Task: estimate the r2SCAN result for Pd6Ag2S (space group Fm-3m).
Answer: states at the Fermi level 0.30 per eV per atom